Compound	Symmetry	Case	Method	Remark	Result
Fe3GaN	Cmcm	+1.5% biaxial strain in the (001) plane	LDA (VWN)	-	net moment 1.0 μB/atom
Ba₂Zn₂PBiO	Cm	-	r2SCAN	-	lattice constant a 12.52 Å; lattice constant b 4.227 Å; lattice constant c 7.694 Å; density 6.412 g/cm³; mean distance to the nearest neighbour 2.437 Å; β of the conventional cell 122.7 °
HgPtF₆	R3̄	uniaxially strained by -0.8% along [0001]	HSE06	-	mean transverse strain 0.422 %
Ru3Ni3GeSi5	P4mm	-	r²SCAN-L	-	volume 13 Å³/atom
calcium dicarbide	I4/mmm	-3.6% isotropic strain within the (110) plane	WC	-	hole mass (harmonic mean over directions) 1.775 m_e
Hg2SiS4	I-42m	-	SG4	-	bulk modulus 34 GPa
Pd₃Ba₂O₅	Cmmm	-	PET-OMat-S (machine-learned potential)	-	volume 17 Å³/atom
Ni₅Zn	Cmmm	uniaxially strained by -1.5% along [100]	HSE06	-	computed band gap 0.0 eV
ZrSiC₂	P6₃mc	-	PBEsol	-	mean electron mass 0.45 m_e
SnCo₄	R3̄m	-	LDA	-	net moment 1.2 μB/atom
AuAsF6	Fm-3m	-	HSE06	-	computed band gap 2.2 eV
Pt₇Ti	I4/mmm	-	r2SCAN	-	computed band gap 0.0 eV
TiMnO4	P21/c	-1% biaxial strain in the (001) plane	HSE06	-	net moment 0.0 μB/atom
VCuLiF₆	P312	-	r2SCAN	doubtful	density of states within about 0.2 eV of the Fermi level 0.394 states/eV per atom; spin polarisation near the Fermi level 100 %; largest spin moment on one atom 1.591 μB
MoW₂NbS₈	Pmm2	-	GFN1-xTB (tight binding)	-	bulk modulus 58 GPa
InCaSeS	R3m	-	SevenNet-0 (machine-learned potential)	-	volume 25 Å³/atom